Calculations on the reaction TiCpCl3(g) + 3 Al(CH3)3(g) + 9/2 H2(g) → TiAl(s) + AlCp(g) + AlCl3(g) + 9 CH4(g) with ωB97M(2) with measured sublimation enthalpies and rev-vdW-DF2's formation energy of the solid (remark: the same calculation in ωB97M-V missed its lab check) yield an enthalpy change of the reaction at 298 K of -4.06 eV.
Calculations on the reaction Ir(C2H4)2(acac)(g) + 1/6 Zn(C2H5)2(g) → Ir(s) + 1/6 Zn(g) + 2 C2H4(g) + 11/6 C2H2(g) + 2 CO(g) + 5/2 H2(g) (acac: acetylacetonate) with ωB97M(2) with measured sublimation enthalpies (remark: the same calculation in ωB97M-V missed its lab check) yield an enthalpy change of the reaction at 298 K of 6.61 eV.
With ωB97M(2) with measured sublimation enthalpies, we obtain for the reaction Ru(C2H5)Cp(CO)2(g) + 16 H2O(g) → Ru(s) + 9 CO2(g) + 21 H2(g) (remark: the same calculation in ωB97M-V missed its lab check) an enthalpy change of the reaction at 298 K of 5.90 eV.
With ωB97M-V with measured sublimation enthalpies, we obtain for the reaction Rh(Me-amd)(CO)2(g) + 5/4 O2(g) → Rh(s) + 2 HCN(g) + 3 CO(g) + CH4(g) + 3/2 H2O(g) (Me-amd: N,N'-dimethylacetamidinate) (remark: this method missed its lab check) an enthalpy change of the reaction at 298 K of -3.04 eV.
Calculations on the reaction MoOCl4(g) + 3 HCOOH(g) → Mo(s) + 3 CO2(g) + 4 HCl(g) + H2O(g) with ωB97M-V with measured sublimation enthalpies (remark: this method missed its lab check) yield an enthalpy change of the reaction at 298 K of -1.50 eV.
Calculations on the reaction PtCl2(CO)2(g) + 2/3 Si3H8(g) → PtSi(s) + SiCl2(g) + 2 CO(g) + 8/3 H2(g) with ωB97M(2) with measured sublimation enthalpies and rev-vdW-DF2's formation energy of the solid (remark: the same calculation in ωB97M-V missed its lab check) yield an enthalpy change of the reaction at 298 K of -1.36 eV.
Calculations on the reaction MoCl4(g) + 3/2 Si2H6(g) → MoSi2(s) + SiCl4(g) + 9/2 H2(g) with ωB97M-V with measured sublimation enthalpies and rev-vdW-DF2's formation energy of the solid (remark: this method missed its lab check) yield an enthalpy change of the reaction at 298 K of -5.79 eV.
With ωB97M-V with measured sublimation enthalpies, we obtain for the reaction W(CH3)6(g) → W(s) + 6 CH3(g) (remark: this method missed its lab check) an enthalpy change of the reaction at 298 K of 6.30 eV.
With CCSD(T) with measured sublimation enthalpies and rev-vdW-DF2's formation energy of the solid, we obtain for the reaction Ni(CH2CHCH2)2(g) + 2/3 Si3H8(g) → NiSi2(s) + 3 C2H2(g) + 14/3 H2(g) an enthalpy change of the reaction at 298 K of 3.58 eV.